Calculated properties

Ba<sub>6</sub>Pt<sub>2</sub>S in R-3; r²SCAN; ω<sub>p</sub> 2.07 eV; √⟨v_F²⟩ 3.23 ×10⁵ m/s; ρ<sub>0λ</sub> product 38.5 ×10⁻¹⁶ Ω m²; min. plasma freq. 1.99 eV; Drude plasma energy (maximum over directions) 2.10 eV; ρλ along the most favorable axis 36.9 ×10⁻¹⁶ Ω m²
HfTi<sub>5</sub>Al<sub>3</sub> in P6<sub>3</sub>/mcm; r²SCAN; ω<sub>p</sub> 2.34 eV; √⟨v_F²⟩ 1.86 ×10⁵ m/s; ρ<sub>0λ</sub> product 19.1 ×10⁻¹⁶ Ω m²; min. plasma freq. 1.97 eV; Drude plasma energy (maximum over directions) 2.94 eV; ρλ along the most favorable axis 11.6 ×10⁻¹⁶ Ω m²
Sc<sub>6</sub>Pd<sub>5</sub>Ge in Immm; r²SCAN; ω<sub>p</sub> 4.38 eV; √⟨v_F²⟩ 4.76 ×10⁵ m/s; ρ<sub>0λ</sub> product 13.1 ×10⁻¹⁶ Ω m²; min. plasma freq. 4.07 eV; Drude plasma energy (maximum over directions) 4.66 eV; ρλ along the most favorable axis 11.7 ×10⁻¹⁶ Ω m²
LiCu6Al in P-6m2; r²SCAN; ω<sub>p</sub> 6.61 eV; √⟨v_F²⟩ 9.12 ×10⁵ m/s; ρ<sub>0λ</sub> product 10.9 ×10⁻¹⁶ Ω m²; min. plasma freq. 6.09 eV; Drude plasma energy (maximum over directions) 7.55 eV; ρλ along the most favorable axis 8.90 ×10⁻¹⁶ Ω m²
TiW<sub>3</sub> in Immm; r²SCAN; ω<sub>p</sub> 5.71 eV; √⟨v_F²⟩ 5.13 ×10⁵ m/s; ρ<sub>0λ</sub> product 8.94 ×10⁻¹⁶ Ω m²; min. plasma freq. 4.84 eV; Drude plasma energy (maximum over directions) 6.28 eV; ρλ along the most favorable axis 7.64 ×10⁻¹⁶ Ω m²
Pd in R-3m; r²SCAN; ω<sub>p</sub> 6.08 eV; √⟨v_F²⟩ 4.07 ×10⁵ m/s; ρ<sub>0λ</sub> product 6.79 ×10⁻¹⁶ Ω m²; min. plasma freq. 5.34 eV; Drude plasma energy (maximum over directions) 6.41 eV; ρλ along the most favorable axis 6.15 ×10⁻¹⁶ Ω m² [experimental value: Pd (Fm-3m): plasma energy 6.5 eV (crystalline, Drude range up to 0.16 eV, damping 0.16 eV, optical)]
La2Pd2Au in P4/mbm; r²SCAN; ω<sub>p</sub> 3.80 eV; √⟨v_F²⟩ 4.18 ×10⁵ m/s; ρ<sub>0λ</sub> product 15.3 ×10⁻¹⁶ Ω m²; min. plasma freq. 3.73 eV; Drude plasma energy (maximum over directions) 3.95 eV; ρλ along the most favorable axis 13.7 ×10⁻¹⁶ Ω m²
YbP5 in P21/m; r²SCAN; ω<sub>p</sub> 1.10 eV; √⟨v_F²⟩ 1.13 ×10⁵ m/s; ρ<sub>0λ</sub> product 69.9 ×10⁻¹⁶ Ω m²; min. plasma freq. 0.88 eV; Drude plasma energy (maximum over directions) 1.44 eV; ρλ along the most favorable axis 47.3 ×10⁻¹⁶ Ω m²
Hf<sub>2</sub>Ni<sub>6</sub>Ge in P-3m1; r²SCAN; ω<sub>p</sub> 3.26 eV; √⟨v_F²⟩ 2.99 ×10⁵ m/s; ρ<sub>0λ</sub> product 15.6 ×10⁻¹⁶ Ω m²; min. plasma freq. 2.87 eV; Drude plasma energy (maximum over directions) 3.93 eV; ρλ along the most favorable axis 13.5 ×10⁻¹⁶ Ω m²
RhPt6Zn in P4/mmm; r²SCAN; ω<sub>p</sub> 5.51 eV; √⟨v_F²⟩ 4.14 ×10⁵ m/s; ρ<sub>0λ</sub> product 7.82 ×10⁻¹⁶ Ω m²; min. plasma freq. 4.83 eV; Drude plasma energy (maximum over directions) 5.82 eV; ρλ along the most favorable axis 7.19 ×10⁻¹⁶ Ω m²
BaCaCuSb<sub>2</sub> in Cmc2<sub>1</sub>; r2SCAN+rVV10; ω<sub>p</sub> 2.40 eV; √⟨v_F²⟩ 3.53 ×10⁵ m/s; ρ<sub>0λ</sub> product 31.7 ×10⁻¹⁶ Ω m²; min. plasma freq. 1.59 eV; Drude plasma energy (maximum over directions) 2.91 eV; ρλ along the most favorable axis 23.0 ×10⁻¹⁶ Ω m²
ScTiC2 in P63/mmc; r²SCAN; ω<sub>p</sub> 3.85 eV; √⟨v_F²⟩ 4.49 ×10⁵ m/s; ρ<sub>0λ</sub> product 15.1 ×10⁻¹⁶ Ω m²; min. plasma freq. 3.51 eV; Drude plasma energy (maximum over directions) 4.46 eV; ρλ along the most favorable axis 11.3 ×10⁻¹⁶ Ω m²
ZrIrPtCu in Pmmm; r²SCAN; ω<sub>p</sub> 3.27 eV; √⟨v_F²⟩ 5.34 ×10⁵ m/s; ρ<sub>0λ</sub> product 28.8 ×10⁻¹⁶ Ω m²; min. plasma freq. 3.15 eV; Drude plasma energy (maximum over directions) 3.35 eV; ρλ along the most favorable axis 26.1 ×10⁻¹⁶ Ω m²
Cs<sub>2</sub>Pu<sub>2</sub>Cl<sub>7</sub> in Cmmm; r2SCAN+U; ω<sub>p</sub> 0.29 eV; √⟨v_F²⟩ 0.36 ×10⁵ m/s; ρ<sub>0λ</sub> product 239 ×10⁻¹⁶ Ω m²; min. plasma freq. 0.04 eV; Drude plasma energy (maximum over directions) 0.45 eV; ρλ along the most favorable axis 109 ×10⁻¹⁶ Ω m²
Ta<sub>5</sub>Ga<sub>13</sub> in Cmmm; r²SCAN; ω<sub>p</sub> 3.01 eV; √⟨v_F²⟩ 4.60 ×10⁵ m/s; ρ<sub>0λ</sub> product 28.3 ×10⁻¹⁶ Ω m²; min. plasma freq. 2.20 eV; Drude plasma energy (maximum over directions) 3.65 eV; ρλ along the most favorable axis 21.2 ×10⁻¹⁶ Ω m²
SrZrRh in P4/nmm; r²SCAN; ω<sub>p</sub> 2.79 eV; √⟨v_F²⟩ 2.70 ×10⁵ m/s; ρ<sub>0λ</sub> product 19.9 ×10⁻¹⁶ Ω m²; min. plasma freq. 1.11 eV; Drude plasma energy (maximum over directions) 3.32 eV; ρλ along the most favorable axis 14.2 ×10⁻¹⁶ Ω m²
Lu<sub>2</sub>Co<sub>2</sub>Pb in Cmmm; r²SCAN; ω<sub>p</sub> 3.47 eV; √⟨v_F²⟩ 6.09 ×10⁵ m/s; ρ<sub>0λ</sub> product 26.0 ×10⁻¹⁶ Ω m²; min. plasma freq. 1.71 eV; Drude plasma energy (maximum over directions) 4.70 eV; ρλ along the most favorable axis 14.9 ×10⁻¹⁶ Ω m²
Sr<sub>3</sub>IrAg in C2/m; r²SCAN; ω<sub>p</sub> 2.26 eV; √⟨v_F²⟩ 3.67 ×10⁵ m/s; ρ<sub>0λ</sub> product 38.2 ×10⁻¹⁶ Ω m²; min. plasma freq. 1.95 eV; Drude plasma energy (maximum over directions) 2.75 eV; ρλ along the most favorable axis 27.3 ×10⁻¹⁶ Ω m²
HoPt2Si2 in P4/nmm; r²SCAN; ω<sub>p</sub> 5.03 eV; √⟨v_F²⟩ 6.11 ×10⁵ m/s; ρ<sub>0λ</sub> product 12.4 ×10⁻¹⁶ Ω m²; min. plasma freq. 4.03 eV; Drude plasma energy (maximum over directions) 5.46 eV; ρλ along the most favorable axis 10.5 ×10⁻¹⁶ Ω m²
Np<sub>2</sub>Be<sub>4</sub>AlSi<sub>3</sub> in P-4m2; r²SCAN; ω<sub>p</sub> 3.56 eV; √⟨v_F²⟩ 4.94 ×10⁵ m/s; ρ<sub>0λ</sub> product 20.7 ×10⁻¹⁶ Ω m²; min. plasma freq. 2.56 eV; Drude plasma energy (maximum over directions) 3.97 eV; ρλ along the most favorable axis 16.9 ×10⁻¹⁶ Ω m²
Ag5Au in Cmmm; r²SCAN; ω<sub>p</sub> 8.29 eV; √⟨v_F²⟩ 13.6 ×10⁵ m/s; ρ<sub>0λ</sub> product 10.2 ×10⁻¹⁶ Ω m²; min. plasma freq. 7.99 eV; Drude plasma energy (maximum over directions) 8.58 eV; ρλ along the most favorable axis 9.79 ×10⁻¹⁶ Ω m²
Ti2Ta4C3S3 in C2/c; r²SCAN; ω<sub>p</sub> 4.39 eV; √⟨v_F²⟩ 5.72 ×10⁵ m/s; ρ<sub>0λ</sub> product 15.2 ×10⁻¹⁶ Ω m²; min. plasma freq. 3.00 eV; Drude plasma energy (maximum over directions) 4.97 eV; ρλ along the most favorable axis 12.1 ×10⁻¹⁶ Ω m²
MnIr<sub>5</sub>Al<sub>6</sub> in Cmmm; r²SCAN; ω<sub>p</sub> 2.99 eV; √⟨v_F²⟩ 4.82 ×10⁵ m/s; ρ<sub>0λ</sub> product 29.7 ×10⁻¹⁶ Ω m²; min. plasma freq. 2.42 eV; Drude plasma energy (maximum over directions) 3.72 eV; ρλ along the most favorable axis 20.7 ×10⁻¹⁶ Ω m²
Ba<sub>3</sub>InGaGe<sub>2</sub> in Imm2; r²SCAN; ω<sub>p</sub> 2.14 eV; √⟨v_F²⟩ 3.88 ×10⁵ m/s; ρ<sub>0λ</sub> product 43.9 ×10⁻¹⁶ Ω m²; min. plasma freq. 0.70 eV; Drude plasma energy (maximum over directions) 2.96 eV; ρλ along the most favorable axis 24.0 ×10⁻¹⁶ Ω m²
Zr<sub>6</sub>CoCu in I4/mmm; r²SCAN; ω<sub>p</sub> 3.55 eV; √⟨v_F²⟩ 3.75 ×10⁵ m/s; ρ<sub>0λ</sub> product 15.8 ×10⁻¹⁶ Ω m²; min. plasma freq. 2.94 eV; Drude plasma energy (maximum over directions) 3.82 eV; ρλ along the most favorable axis 13.8 ×10⁻¹⁶ Ω m²
Y<sub>3</sub>Mg<sub>3</sub>Rh<sub>2</sub>Pt in P-62m; r²SCAN; ω<sub>p</sub> 3.20 eV; √⟨v_F²⟩ 3.40 ×10⁵ m/s; ρ<sub>0λ</sub> product 18.7 ×10⁻¹⁶ Ω m²; min. plasma freq. 2.93 eV; Drude plasma energy (maximum over directions) 3.68 eV; ρλ along the most favorable axis 14.1 ×10⁻¹⁶ Ω m²
Y<sub>6</sub>Ag<sub>2</sub>Zn in Immm; r²SCAN; ω<sub>p</sub> 1.81 eV; √⟨v_F²⟩ 1.88 ×10⁵ m/s; ρ<sub>0λ</sub> product 30.4 ×10⁻¹⁶ Ω m²; min. plasma freq. 1.56 eV; Drude plasma energy (maximum over directions) 2.02 eV; ρλ along the most favorable axis 24.6 ×10⁻¹⁶ Ω m²
Mg<sub>4</sub>In<sub>3</sub>Bi<sub>4</sub> in Immm; r2SCAN+rVV10; ω<sub>p</sub> 3.44 eV; √⟨v_F²⟩ 6.35 ×10⁵ m/s; ρ<sub>0λ</sub> product 28.6 ×10⁻¹⁶ Ω m²; min. plasma freq. 2.83 eV; Drude plasma energy (maximum over directions) 3.80 eV; ρλ along the most favorable axis 21.5 ×10⁻¹⁶ Ω m²
BaRh<sub>3</sub>P<sub>2</sub> in C2/m; r²SCAN; ω<sub>p</sub> 2.54 eV; √⟨v_F²⟩ 3.02 ×10⁵ m/s; ρ<sub>0λ</sub> product 24.8 ×10⁻¹⁶ Ω m²; min. plasma freq. 1.62 eV; Drude plasma energy (maximum over directions) 2.94 eV; ρλ along the most favorable axis 18.1 ×10⁻¹⁶ Ω m²
Hf<sub>3</sub>N in R-3c; r²SCAN; ω<sub>p</sub> 2.98 eV; √⟨v_F²⟩ 3.00 ×10⁵ m/s; ρ<sub>0λ</sub> product 17.6 ×10⁻¹⁶ Ω m²; min. plasma freq. 2.57 eV; Drude plasma energy (maximum over directions) 3.66 eV; ρλ along the most favorable axis 12.5 ×10⁻¹⁶ Ω m²
TbCo6Ge6 (terbium cobalt germanide) in P6/mmm, #191; r²SCAN; ω<sub>p</sub> 2.13 eV; √⟨v_F²⟩ 3.25 ×10⁵ m/s; ρ<sub>0λ</sub> product 37.7 ×10⁻¹⁶ Ω m²; min. plasma freq. 1.69 eV; Drude plasma energy (maximum over directions) 2.81 eV; ρλ along the most favorable axis 23.0 ×10⁻¹⁶ Ω m²
Co<sub>4</sub>BP<sub>3</sub> in Pm; r²SCAN; ω<sub>p</sub> 3.60 eV; √⟨v_F²⟩ 5.38 ×10⁵ m/s; ρ<sub>0λ</sub> product 20.8 ×10⁻¹⁶ Ω m²; min. plasma freq. 2.62 eV; Drude plasma energy (maximum over directions) 4.70 eV; ρλ along the most favorable axis 11.9 ×10⁻¹⁶ Ω m²